Simulation summary

GGA-PBEsol predicts that Co7Pd3 (No. 187) has a formation energy of 0.1 eV per atom.